Formula  Case  Functional  Remark  Result
amorphous SiO₂ with 4.1 OH/nm²  reaction O-H* + HfCl4 → O-HfCl3* + HCl at a full inhibitor layer of butylphosphonic acid (bound by BuPO3H2 + OH* → PC4H10O3* + H2O; 3.4 per nm²), less one molecule per cell,, cell footprint 1.45 nm²  optB88-vdW//r2SCAN+rVV10  not checked against measurements; one patch of a glass that a learned potential made; the slab has a lower form  transition-state energy (relative to the separated reactants) -1.16 eV; activation barrier (from the adsorbed state) 1.32 eV; shift of the transition-state energy by the inhibitor (inhibited less uninhibited surface, each at its best site) -0.47 eV; reaction energy (from the separated reactants to the adsorbed products) -1.20 eV; reaction energy (from the separated reactants to the separated products) -1.07 eV
a-Si₃N₄ with 4.3 NH₂/nm² and 4.3 NH/nm²  reaction N-H* + Hf(OiPr)4 → N-Hf(OiPr)3* + iPrOH (Hf(OiPr)4 = tetraisopropoxohafnium) at a full inhibitor layer of acetylacetone (enol) (bound by Hacac + NH2* → C5H7O2* + NH3; 3.4 per nm²), less one molecule per cell,, cell footprint 1.16 nm²  rev-vdW-DF2//r2SCAN+rVV10  not checked against measurements; from a constrained structure, not a true saddle; its edge-sharing tetrahedra may be unusually reactive; one patch of a glass that a learned potential made; the slab has a lower form  transition-state energy (relative to the separated reactants) 1.86 eV; shift of the transition-state energy by the inhibitor (inhibited less uninhibited surface, each at its best site) 2.74 eV